Computed values

Task: estimate the optB88-vdW//rev-vdW-DF2 result for the reaction Ru(CH2CHCH2)2(cod)* → Ru(cyclo[CCH2CH2CHCHCH2CH2CH])(CH2CHCH2)2* + H* on Ru(0001) precovered with 7.5 CO per nm² (1.59 nm² cell, cod: 1,5-cyclooctadiene) (remark: the same calculation in rev-vdW-DF2 missed its lab check on clean surfaces' barriers; the barrier may be too high, as the path starts above the reactants' lowest state).
Answer: activation energy (E_a) relative to the adsorbed reactant state 1.84 eV

Task: estimate the r2SCAN+rVV10//rev-vdW-DF2 result for cyclo[CH(O)CH2CH2CHCHCH2CH2CH]* + O* → cyclo[CCH(O)CH2CH2CHCHCH2CH2]* + OH* on Rh(100) (remark: not checked against measurements).
Answer: energy of reaction with all species adsorbed separately -0.69 eV

Q: What does r2SCAN give for an O atom (bonded to 1 In and 3 Zn; to 2 In and 2 Zn without the defect; 1.85 Å from the defect) at interstitial H (charge -1; as a hydroxyl; nearest metals Zn at 2.3 Å, Zn at 2.5 Å, Zn at 2.5 Å, Zn at 2.5 Å and In at 2.8 Å) in amorphous In-Zn-O with In:Zn = 1:5 (remark: such values missed their lab check; a learned potential made the glass; it may ionize in a larger cell; metals trap two of the electrons, and in HSE06 such forms are almost never as stable as charge +1; includes a lasting rearrangement of the glass)?
A: The nuclear quadrupole coupling constant C_Q of ¹⁷O is 2.84 MHz and the asymmetry parameter of the nuclear quadrupole interaction is 0.16.

Q: What does r2SCAN give for the bound P–vacancy pair, with the vacancy on the Al site, in CoAl [Pm-3m] (remark: not checked against measurements; run without spin, though r2SCAN would give the crystal moments; the small cell strains the interstitial, raising its energy)?
A: The log₁₀ c_v for 50% P trapping at 100 °C (c_v in vacancies per host atom) is -114.3, the log₁₀ c_v for 50% P trapping at 400 °C (c_v in vacancies per host atom) is -63.2 and the log₁₀ c_v for 50% P trapping at 800 °C (c_v in vacancies per host atom) is -39.5.

Task: estimate the TASK on r2SCAN geometries result for Si-substituted GaSb (F-43m, 1.56% Si occupancy on the Sb site, 2.7×10²⁰ cm⁻³) (periodically repeated neutral impurity, at the pure host's r2SCAN+rVV10 lattice constants, SOC not included) (remark: not checked against measurements).
Answer: band velocity at E_F normalised to the undoped value after correction for band folding by the dopant array 0.99, band-unfolding weight on the Fermi surface 99 %, Si character of the band at the Fermi surface 0.8 % and band weight on replaced host atom (undoped, at FS) 1.2 %

Task: estimate the HSE06 (relaxed in HSE06) result for F_O in a-InGaZnO4 (O position (host bonds before the defect: Ga 1.92 Å, Zn 2.00 Å, Ga 2.11 Å, In 2.25 Å)) (remark: a learned potential made the glass; not checked against measurements; one site in one model).
Answer: Fermi level, counted upwards from the conduction band minimum, at which the ion takes two electrons and parts into a neutral O vacancy and a distant ion (charge +1) 0.83 eV

Task: estimate the rev-vdW-DF2 result for F(ads) on the (Si,Ti)-terminated (210) face of TiSi (axes b < c < a, 1.0 F atoms/nm², most stable site).
Answer: maximum relaxation distance of any host atom 0.39 Å and host-lattice distortion energy E_dist 0.40 eV

Q: What does binary-encounter-Bethe (BEB) theory on G0W0 levels//ωB97X-D3(BJ) give for gaseous BiCl3 (name: bismuth trichloride) (remark: not checked against measurements)?
A: The electron-impact ionisation rate coefficient for Maxwellian electrons at kT = 2 eV is 3.3e-16 m³/s, the electron-impact ionisation rate coefficient for Maxwellian electrons at kT = 3 eV is 3.1e-15 m³/s, the electron-impact ionisation rate coefficient for Maxwellian electrons at kT = 5 eV is 2.2e-14 m³/s and the electron-impact ionisation rate coefficient for Maxwellian electrons at kT = 10 eV is 1.1e-13 m³/s.

Task: estimate the r2SCAN result for a substitutional Fe impurity at the Hf site in ordered Hf0.5Zr0.5O2 [Pc] (spin magnetic moments of 5 and 4 μB in charge states -1 and -2, respectively) (remark: such barriers missed their lab check, and real ones can be far lower).
Answer: classical barrier to electron trapping by the defect in charge state -1, from configuration-coordinate curves 0.17 eV and nonradiative electron capture barrier in the Marcus approximation, charge state -1 before capture 0.15 eV

Q: What does PBEsol on rescaled r2SCAN geometries give for cleavage along the (111) plane of BAs [F-43m] (interlayer spacing 2.07 Å at the cut, B termination on one face and As on the other) (remark: not checked against measurements)?
A: The ideal cleavage strength (rigid separation, estimated at the opening where the r2SCAN stress peaks) is 31.8 GPa.

Q: What does binary-encounter-Bethe (BEB) theory on G0W0 levels//ωB97X-D3(BJ) give for gaseous CF2Br (name: bromodifluoromethyl radical) (remark: not checked against measurements)?
A: The total electron impact ionisation cross-section at 70 eV is 7.59 Å², the total electron impact ionisation cross-section at 100 eV is 7.66 Å², the total electron impact ionisation cross-section at 200 eV is 6.45 Å², the total electron impact ionisation cross-section at 500 eV is 4.00 Å² and the total electron impact ionisation cross-section at 1000 eV is 2.48 Å².

Task: estimate the ωB97M-V//ωB97X-D3(BJ) result for gaseous MoCl(NCMe)2⁺ (quintet, rearranged, cation of: bis(acetonitrile)chloromolybdenum).
Answer: spin-state splitting E_triplet − E_quintet (no ZPE) 0.53 eV

Task: estimate the HSE06 on r2SCAN geometries result for an O atom (bonded to 3 In; 3.39 Å from the defect) at interstitial H (charge -1; as a hydroxyl; nearest metals Ga at 2.3 Å, Ga at 2.6 Å, In at 2.6 Å, Ga at 2.7 Å and In at 2.7 Å) in amorphous In-Ga-O with In:Ga = 1:1 (remark: such values missed their lab check; a learned potential made the glass; metals trap two of the electrons, and in HSE06 such forms are almost never as stable as charge +1; includes a lasting rearrangement of the glass).
Answer: nuclear quadrupole coupling constant C_Q of ¹⁷O 5.09 MHz

Task: estimate the B3LYP-D4/C-PCM result for the third transition state in the aqueous cleavage of the Si-O bond of Si(OH)3-OB(OH)3⁻ (a cluster model of borosilicate glass) by two HF (3 further explicit waters, etchant at 1 mol/L, its parts already together, associative path; at this point: Si-O breaks).
Answer: internuclear distance of the scissile Si–O bond to the leaving group 2.276 Å and imaginary frequency (absolute value) 143 cm-1

Task: estimate the r2SCAN result for migration of the N interstitial in CoSi [P2_13] (highest-energy TS for 3D migration, N coordination: 3 Si + 3 Co).
Answer: lower N vibrational frequency ħω normal to the jump path in a rigid host lattice 67 meV and upper local-mode energy ħω_⊥ of nitrogen transverse to the path (frozen host) 75 meV

Q: What does HSE06 give for a substitutional S impurity at the C site adjacent to a C monovacancy in 4H-SiC (on a hexagonal C lattice site and a quasi-cubic C lattice site, respectively, total spin moment 1 μB in the +3 charge state and 0 μB in the +2 charge state) (remark: the pair isn't bound at some charges)?
A: The offset ΔQ of the potential energy curve minima for charge states +3 and +2 is 1.51 amu^½ Å and the ΔR_max between charge states +3 and +2 is 0.15 Å.

Task: estimate the r2SCAN+rVV10 result for an MFM capacitor at V = 0 (film: Pca21 Hf0.5Zr0.5O2 (001), both electrodes: TaN (111) with Ta termination) (8 cation planes thick, ordered alloy, rock-salt TaN strained to fit the film, abrupt single-domain model, polarization counted from cubic fluorite, with 1 O removed for each outermost cation at its top interface, polarized toward the top interface, at the interface that the polarization points away from) (remark: not checked against measurements; an electrode reconstructed).
Answer: interfacial Hf–Ta contact density (Hf in the film, Ta in the electrode) 13.9 per nm², closest Hf(film)···Ta(electrode) contact 2.94 Å and mean contact distance between the film's hafnium and the electrode's tantalum atoms 3.52 Å

Q: What does r2SCAN give for an O atom (bonded to 2 In and 1 Ga; 3.18 Å from the defect) at interstitial H (charge +1; as a hydroxyl; nearest metals Ga at 2.5 Å, In at 2.6 Å, In at 2.6 Å, In at 2.8 Å and Zn at 3.2 Å) in amorphous In-Ga-Zn oxide (In:Ga:Zn = 2:3:1) (remark: such values missed their lab check; a learned potential made the glass; includes a lasting rearrangement of the glass)?
A: The nuclear quadrupole coupling constant C_Q of ¹⁷O is 5.36 MHz and the asymmetry parameter of the nuclear quadrupole interaction is 0.28.

Task: estimate the r2SCAN+rVV10 result for polar orthorhombic (Pca21) ZrO2 ((011) film, biaxial strain ε = -2%, uniform switching, spacer layer becoming polar and polar layer becoming spacer) (remark: not checked against measurements).
Answer: ferroelectric switching barrier 35.7 meV per formula unit, ½ΔP on switching, c-axis component 57.9 μC/cm² and spontaneous polarization in the film thickness direction 41.7 μC/cm²

Q: What does transition-state theory on r2SCAN+rVV10 give for the reaction O-La(C5H5)2* + H2O → O-La(C5H5)(OH)* + CpH (co-reactant's ligand exchange; following O-H* + LaCp3 → O-La(C5H5)2* + CpH; the grafted La is bonded to one O and two OH of the surface) on hydroxylated h-La2O3(0001) with 10.0 OH/nm² (1.20 nm² surface cell) (remark: this method missed its lab check on barriers; the barrier may be largely the molecule's release from another site; the products lie above the transition state; the reference surface relaxed to a lower form; the surface rearranged as it relaxed)?
A: The log10(rate/s⁻¹) per free site from the gas at 1 Torr, 200 °C is 3.9, the log10(rate/s⁻¹) per free site from the gas at 1 Torr, 300 °C is 3.7, the log10(rate/s⁻¹) per free site from the gas at 1 Torr, 400 °C is 3.5, the log k (base 10, s⁻¹) referenced to the adsorbed state, T = 100 °C is 2.5, the log k (base 10, s⁻¹) referenced to the adsorbed state, T = 200 °C is 4.9 and the log k (base 10, s⁻¹) referenced to the adsorbed state, T = 300 °C is 6.4.

Q: What does transition-state theory with Eckart tunneling on PW6B95-D3(BJ)//ωB97X-D3(BJ) give for the gas-phase oxygen transfer Ir(hfac)(CO) + N2O → IrO(hfac)(CO) + N2 (hfac: hexafluoroacetylacetonate) (remark: the same calculation in ωB97M-V missed its lab check on rates; needs a change of spin, so may be far slower; overstated, as the saddle lies below the reactants; strong spin-orbit coupling is left out; a far lower saddle may exist)?
A: The base-10 logarithm of the bimolecular rate constant in cm³ molecule⁻¹ s⁻¹ for the singlet path at 100 °C in the high-pressure limit is -13.8, the base-10 logarithm of the bimolecular rate constant in cm³ molecule⁻¹ s⁻¹ for the singlet path at 200 °C in the high-pressure limit is -13.6, the base-10 logarithm of the bimolecular rate constant in cm³ molecule⁻¹ s⁻¹ for the singlet path at 300 °C in the high-pressure limit is -13.5 and the base-10 logarithm of the bimolecular rate constant in cm³ molecule⁻¹ s⁻¹ for the singlet path at 400 °C in the high-pressure limit is -13.4.

Task: estimate the ωB97M-V/C-PCM//B3LYP-D4 result for the aqueous oxidation of the Ge-H bond of GeH2(GeH3)-H (a cluster model of germanium) by H2O2 with HCl (3 further explicit waters, etchant at 1 mol/L, its parts already together, one-step oxidation) (remark: this method missed its lab check).
Answer: free energy of the pre-reaction complex with respect to the isolated reactants at 25 °C 39.3 kJ mol⁻¹ and Gibbs free energy of the product complex relative to the separated reactants at 25 °C -343.5 kJ mol⁻¹

Q: What does PBEsol on r2SCAN geometries give for Zn migration by the vacancy mechanism in RhAl [Pm-3m] (on Rh's site, paired with a vacancy of Rh) (remark: the same calculation in r2SCAN missed its lab check; an upper bound)?
A: The activation energy of diffusion at a fixed vacancy concentration is 3.37 eV.

Task: estimate the HISS result for As on In's site near the interface of HfO2 on In-terminated InAs(001) (6.7 Å into the InAs from interface 2, the lower cation-terminated (001) face of InAs against HfO2, at a site bonded to 4 As) (remark: one site in one model; shallow levels aren't counted).
Answer: charge state with minimum formation energy at the InAs VBM 2 e and stable charge state for the Fermi level at the InAs conduction band minimum 1 e